We ran r2SCAN on an O atom (bonded to 3 Ga; 2.92 Å from the defect) at an O vacancy holding one H (charge -1; as H on metal; the missing O was bonded to 3 Ga; nearest metals Ga at 1.5 Å, Ga at 1.8 Å, Ga at 2.2 Å, Ga at 3.3 Å and Ga at 3.4 Å) in amorphous Ga₂O₃ (remark: such values missed their lab check; a learned potential made the glass; metals trap two of the electrons) and found that its ¹⁷O quadrupole coupling constant (C_Q) is 5.94 MHz and its electric-field-gradient (EFG) asymmetry η is 0.24.

When the etch step (*O)SiF3 + HF(g) + H2O(g) → *OH + H2O(g) + SiF4(g) (HF breaking the last Si-O back bond, with H2O as the proton's relay; once the site has reacted with 2 HF) on α-SiO₂ (cristobalite) (101) functionalized with 4.9 NH₂ groups per nm² (1.63 nm² surface cell) is calculated with HSE06-D3(BJ)//r2SCAN+rVV10 with a CCSD(T) cluster correction (remark: r2SCAN+rVV10 missed its lab check on barriers; a higher saddle may lie on the way; a lower path may exist; the saddle covers only a later part of the step; the saddle covers only part of the step; the surface is metastable, as it has a lower form), the E_a,rev (from adsorbed products) is 0.54 eV.

We ran HSE06 on r2SCAN geometries on an O atom (of a hydroxyl; neighbours Ga at 1.92 Å (which has 4 O), Zn at 2.03 Å (4 O), Zn at 2.25 Å (5 O); H at 0.982 Å; 0.98 Å from the defect) at an O vacancy holding two H (charge +2; as one H on metal and a hydroxyl; the missing O was bonded to 4 Zn; nearest metals Zn at 1.8 Å, Zn at 1.9 Å, Zn at 2.1 Å, Zn at 2.4 Å and Zn at 3.4 Å) in non-crystalline Ga-Zn oxide of metal composition Ga:Zn = 1:2 (remark: such values missed their lab check; a learned potential made the glass) and found that its ¹⁷O quadrupole coupling constant (C_Q) is -5.65 MHz and its electric-field-gradient (EFG) asymmetry η is 0.62.

When an O atom (bonded to 2 In and 1 Ga; to 3 In and 1 Ga without the defect; 3.94 Å from the defect) at interstitial H (charge -1; as H on metal; nearest metals In at 1.7 Å, In at 2.1 Å, In at 2.9 Å, Ga at 3.0 Å and In at 3.6 Å) in non-crystalline In-Ga oxide of metal composition In:Ga = 3:1 is calculated with HSE06 on r2SCAN geometries (remark: such values missed their lab check; a learned potential made the glass; usually not the lowest form at this charge; includes a lasting rearrangement of the glass), the ¹⁷O quadrupole coupling constant (C_Q) is 5.94 MHz.

When an MFM capacitor at V = 0 (film: Pca21 Hf₀.₅Zr₀.₅O₂ (001), both electrodes: Mo (111)) (t_FE = 8 cation layers, cation-ordered, Mo (bcc) strained to the FE, abrupt interfaces, single domain, P referenced to Fm-3m fluorite) is calculated with r2SCAN+rVV10 (remark: not checked against measurements; the electrode is strained by up to 6.3%; an electrode reconstructed), the out-of-plane electric field E_film (negative if opposed to the polarization P) is 6.3 MV/cm.

When the step Al(CH₃CH(CH₂)CH₃)3* ⟶ Al(CH₃CH(CH₂)CH₃)2* + CH₃CH(CH₂)CH₃* over Al-terminated RuAl(100) bearing 13.6 × 10¹⁴ O atoms cm⁻² (surface cell area 1.61 nm²) is calculated with RPBE//rev-vdW-DF2 (remark: the layer has a lower arrangement that the search missed; the saddle has no imaginary mode on a rigid slab; the surface itself rearranges; the layer rearranges into a lower form than its reference; the search may have missed a lower arrangement of the layer; may include a further rebuilding of the surface), the saddle-point energy with respect to the gaseous reactant is -0.16 eV.

We ran HSE06 on the Cᵢ-Cl_C associate in 4H-SiC (at the h site of C, total magnetic moment 0 μ_B for q = +1 and 1 μ_B for q = 0, metastable configuration for q = +1) (remark: it has rearranged away from the named sites; such barriers missed their lab check, and real ones can be far lower) and found that its ΔE_b for e⁻ capture (Marcus), initial charge state +1 is 0.05 eV, its classical activation energy for hole capture at charge 0, from the CC diagram is 2.48 eV and its Marcus barrier for hole capture in charge state 0 is 1.80 eV.

We ran harmonic transition-state theory on optB88-vdW//rev-vdW-DF2 on SiH₃CH₃* → SiH₂CH₃* + H* on I-precovered, Si-terminated NbSi₂(10-12) (5.2 I/nm²) (surface cell area 1.53 nm²) (remark: the same calculation in rev-vdW-DF2 missed its lab check on clean surfaces' barriers; the surface itself rearranges; the layer rearranges into a higher form than its reference, and a lower one may exist; any barrier to entering the layer is left out) and found that its log10 of the probability of reaction per impinging gas molecule at 300 °C, provided the layer does not block it is -1.0.

When the reaction Hf(NMe2)2* + F* + HNMe2(g) → Hf(NMe2)3* + HF(g) at a top Hf atom (originally bonded to 6 F) on amorphous HfF4 (1.39 nm² cell) is calculated with ωB97M-V//r2SCAN+rVV10 (remark: not checked against measurements; a state may be metastable; one site of one small amorphous model), the ligand uptake energy (negative = exothermic) is 1.05 eV.

When the elementary step CoH(PF₃)₄* → CoH(PF₃)₃* + PF₃* on CoSi(100) (Co/Si termination) precovered with 10.2 H per nm² (surface cell area 1.56 nm²) is calculated with optB88-vdW//rev-vdW-DF2 (remark: the same calculation in rev-vdW-DF2 missed its lab check on clean surfaces' barriers; only an estimate, as no saddle converged), the activation energy from the adsorbed reactant is 2.22 eV and the saddle-point energy with respect to the gaseous reactant is 1.41 eV.

When gaseous ScCl3(CO) (name: carbonyltrichloroscandium) is calculated with G0W0@ωB97X-D3(BJ)//ωB97X-D3(BJ) (remark: not checked against measurements), the binding energy of the occupied level numbered 7 from the HOMO, degenerate sets counted once is 21.5 eV, the binding energy of the occupied level numbered 8 from the HOMO, degenerate sets counted once is 24.2 eV and the binding energy of the occupied level numbered 9 from the HOMO, degenerate sets counted once is 37.7 eV.

When V_O + 2 H near the a-HfO₂/a-InGa₃Zn₂O₈ interface (within non-crystalline InGa₃Zn₂O₈, 0.7 Å from interface no. 1) is calculated with r2SCAN (remark: one site in one model; one charge is only metastable; the passivant doesn't stay bonded at the defect; the same calculation in HSE06 missed its lab check), the (+2/0) charge transition level above the VBM of amorphous InGa₃Zn₂O₈ is 2.82 eV.

We ran optB88-vdW on rev-vdW-DF2 geometries on an ordered monolayer of the carboxylic acid C7H5F9O2 (R-COOH → RCOO* + ½ H2, R = 1H,1H,2H,2H-perfluorohexyl) on bare (100) surface of TiN (2.8 molecules/nm², 1 per cell) (remark: not checked against measurements; noisy by about 0.05 eV) and found that its surface work function prior to functionalisation is 3.20 eV.

When Si on Y's site next to a vacancy of O in cubic Y2O3 in Ia-3 (charge 0, spin 1/2, on the Y site with 6 O at a mean 2.28 Å, about C1 symmetry, nucleus: O with 4 Y at 2.24 to 2.31 Å, 3.48 Å from the atom with the most spin) is calculated with HSE06 (remark: this charge is never the stable one), the Fermi contact hyperfine coupling a_iso of ¹⁷O is -10.8 MHz, the axial component of the ¹⁷O hyperfine tensor, (A∥ − A_iso)/2 is -2.83 MHz, the ¹⁷O C_Q is -0.75 MHz, the EFG asymmetry (V_xx − V_yy)/V_zz is 0.37, the N↑ − N↓ in the atom's Voronoi cell is 0.035 electrons and the site-projected net spin of s character (PAW sphere) is 0.001 electrons.

We ran RPBE//r2SCAN+rVV10 on the etch step (*F)(*NH)AlF2 → the surface without it + AlF3(g) (AlF3 leaving; once the site has reacted with 3 HF) on bare AlN(10-10) slab (0.93 nm² surface cell) (remark: not checked against measurements; it's only for a move to another site; the initial surface has a lower form) and found that its reaction energy to the adsorbed final state, before desorption is -1.19 eV.

When TiF₂(OH)₃(H₂O)²⁻ (aq) (octahedral, S = 1/2) is calculated with ωB97M-V/SMD//B3LYP-D4 with no outer waters, the lowest Wiberg index of any titanium–fluorine bond is 0.41, the max. WBI(Ti–F) is 0.48, the WBI_min(Ti–OH) is 0.51, the greatest Wiberg bond index from Ti to a hydroxido ligand is 0.59 and the Wiberg index of the titanium–water bond is 0.17.

We ran ωB97X-D3(BJ) on the gas-phase reaction Ru(C2H5)Cp(CO)2 + SiH3OH → Ru(OSiH3)Cp(CO)2 + C2H6 (second reactant: a molecular model of a lone silanol, in its smallest model; surface modeled: silica) and found that its molar entropy of the transition structure for elementary step 1 of 2 on the singlet PES relative to the separated reactants (298 K, 1 bar) is -167.8 J/(mol K) and its ZPE correction to the TS enthalpy relative to the isolated reactants (singlet surface, step 1 of 2) is -7.0 kJ/mol.

We ran r2SCAN on a Ga atom (bonded to 4 O; 2.94 Å from the defect) at interstitial H (charge -1; as a hydroxyl; nearest metals In at 2.4 Å, In at 2.7 Å, In at 2.8 Å, Ga at 2.9 Å and In at 3.4 Å) in amorphous In-Ga-Zn-O (In:Ga:Zn = 10:1:1) (remark: such values missed their lab check; a learned potential made the glass; the structure isn't a minimum in HSE06; it may ionize in a larger cell; metals trap two of the electrons, and in HSE06 such forms are almost never as stable as charge +1; includes a lasting rearrangement of the glass) and found that its ⁷¹Ga NMR quadrupolar coupling parameter C_Q is -16.2 MHz and its electric-field-gradient (EFG) asymmetry η is 0.43.

When the V_B-S_N associate in BN in F-43m (charge -1, spin 1/2, about C3v symmetry, nucleus: N with 4 B at 1.55 to 1.60 Å, 4.81 Å from the atom with the most spin, mean of 3 alike) is calculated with r2SCAN on HSE06 geometries (remark: in a test radical the isotropic part was over 25% off the all-electron value), the a_iso(¹⁴N) is 3.94 MHz and the dipolar hyperfine coupling T of ¹⁴N (A∥ = A_iso + 2T) is 0.87 MHz.

When a 4-atom Nb cluster on bare TiC(100) (unreacted with the surface) is calculated with r2SCAN+rVV10 (remark: this method missed its lab check; the heaped form may be barely stable, or a saddle), the heaped or upright form energy, taken relative to the flat-lying form is 2.81 eV.

We ran PBEsol on randomly placed Ru atoms on Cu sites in CuAl2 in I4/mcm (11.9 per 100 lattice sites, or 36% of the Cu sites) and found that its minimum Ru–Ru nearest-neighbor distance is 2.47 Å, its shortest Ru–Cu distance is 2.44 Å, its shortest Ru–Al distance is 2.46 Å, its minimum Cu–Cu nearest-neighbor distance is 2.29 Å, its shortest Cu–Al distance is 2.47 Å and its minimum Al–Al nearest-neighbor distance is 2.68 Å.

We ran rev-vdW-DF2 on ZrSSe/ZrS₂ heterobilayer (top/bottom) in AbC/CaB stacking, upper layer Se-Zr-S bottom to top (stacking sequence read from the bottom up, capital letters denote anions, lattice-matched by strain) (remark: not checked against measurements; sensitive to the choice of valence shells) and found that its ΔE relative to AbC AbC stacking is 82.62 meV per unit cell and its distance from the top atomic plane of the lower layer to the bottom atomic plane of the upper layer is 3.524 Å.

When Sc on Hf's site in HfSiO4 in I41/amd (charge 0, spin 1/2, about C1 symmetry, nucleus: O with 1 Si at 1.59 Å, 1 Hf at 2.16 Å and 1 Sc at 2.31 Å, 2.52 Å from the atom with the most spin) is calculated with r2SCAN on HSE06 geometries (remark: a lower, rearranged state exists; in a test radical the isotropic part was over 25% off the all-electron value), the Fermi contact hyperfine coupling a_iso of ¹⁷O is -9.18 MHz and the axial component of the ¹⁷O hyperfine tensor, (A∥ − A_iso)/2 is -12.0 MHz.

When a Ca_La center in rhombohedral AlLaO₃ in R-3c (lowest-energy configuration for each charge state) is calculated with HSE06 (remark: rough, as the host's stress is far from linear; the supercell may bias an open shell's anisotropy; it may have changed its form; not checked against measurements), the thermodynamic transition level (+1/0) relative to the valence band maximum, uniaxial stress along [100] giving +1% strain, energetically preferred orientation is 0.116 eV.

We ran LAK on r2SCAN geometries on an O atom (bonded to 3 In; 2.84 Å from the defect) at an O vacancy (charge 0; the missing O was bonded to 1 In and 3 Zn; nearest metals In at 1.7 Å, Zn at 1.8 Å, Zn at 2.1 Å, Zn at 2.5 Å and In at 3.3 Å) in non-crystalline In-Zn oxide of metal composition In:Zn = 1:3 (remark: such values missed their lab check; a learned potential made the glass; it may ionize in a larger cell) and found that its ¹⁷O quadrupole coupling constant (C_Q) is 3.96 MHz.

We ran RPBE on F diffusion along the Σ11 (332)[1-10] symmetric tilt grain boundary in bcc Mo (remark: the same calculation in r2SCAN missed its lab check) and found that its diffusion barrier of interstitial F along [1-10] is 1.89 eV and its diffusion barrier of interstitial F along [11-3] is 0.90 eV.

We ran r2SCAN on a Ga atom (bonded to 4 O; 3.79 Å from the defect) at an O vacancy holding one H (charge -1; as H on metal; the missing O was bonded to 2 Ga and 1 Zn; nearest metals Ga at 1.5 Å, Ga at 1.6 Å, Zn at 2.0 Å, Ga at 3.5 Å and Zn at 3.5 Å) in amorphous In-Ga-Zn-O (In:Ga:Zn = 1:3:2) (remark: not checked against measurements; a learned potential made the glass; metals trap two of the electrons, and in HSE06 such forms are almost never as stable as charge +1; without the cell's charged background, about 0.2 eV higher per unit of positive charge; with the core hole its sign may differ) and found that its initial-state Ga 1s core-level binding energy shift relative to the Ga average in the defect-free film is 0.04 eV and its change in the atom's initial-state Ga 1s binding energy on introducing the defect is -0.03 eV.

We ran r2SCAN with a full core hole on an O atom (neighbours Ga at 1.94 Å (which has 5 O), In at 2.08 Å (4 O), In at 2.19 Å (6 O); 3.5 Å from the defect) at an O vacancy (charge 0; the missing O was bonded to 2 In and 2 Ga; nearest metals Ga at 1.7 Å, In at 1.8 Å, In at 2.4 Å, Ga at 2.5 Å and In at 3.3 Å) in underdense amorphous InGaZnO₄ of density 5.53 g/cm³ (broadened by 1 eV, energy scale aligned to the experimental peak of ZnO) (remark: not checked against measurements; a learned potential made the glass) and found that its cross section at the 1st of 3 maxima in the O K-edge NEXAFS spectrum is 1.05 Mb, its cross section at the 2nd of 3 maxima in the O K-edge NEXAFS is 0.63 Mb and its O K-edge NEXAFS cross section at the 3rd of 3 maxima is 0.48 Mb.

When the Ge_Al-Cl_O associate in α-Al₂O₃ (lowest-energy configuration for each charge state) is calculated with DD-r2SCAN (remark: not checked against measurements), the relaxation volume of the defect with charge 0 is 21.7 Å3, the slope of the defect formation energy versus biaxial strain in the (001) plane (tensile positive) for charge state 0 is -682 meV/%, the strain derivative of the defect formation energy for uniaxial stress along [100] (tensile strain positive), charge state 0, minimum over defect orientations is -273 meV/% and the strain sensitivity of the defect formation energy under [100] uniaxial tensile stress, signed maximum over orientations (q = 0) is -203 meV/%.

When the aqueous oxidation of the Si-H bond of Si(OH)3-H by peracetic acid with HF (nonconcerted oxidation, 3 additional explicit H₂O, 1 M preformed etchant complex) is calculated with LC-ωPBE-D3(BJ)/SMD//B3LYP-D4 (remark: this method missed its lab check), the Gibbs energy change ΔG for forming the prereaction complex from the separated reactants at 25 °C is 14.1 kJ/mol, the free energy of activation from the separated reactants to the first transition state at 25 °C (Si–O bond formation with 2 hydrogen transfers) is 66.1 kJ/mol, the G_rel of the intermediate (adduct, 25 °C, separated reactants as reference) is 63.4 kJ/mol, the TS2 free energy at 25 °C referenced to infinitely separated reactants (H-O bond making, Si-H and O-O bond breaking) is 119.0 kJ/mol and the G_rel of the product complex (25 °C, reference: infinitely separated reactants) is -458.7 kJ/mol.

We ran PBEsol on r2SCAN geometries on a Ga_N center in MoN in Pnma (remark: not checked against measurements; the perfect host can distort, which makes this less sure) and found that its solution energy of Ga relative to bulk Ga and N₂ is 5.32 eV.

When a B_Te center in ZnTe in F-43m is calculated with DD-RSH-CAM, the highest stable charge state is 1 e.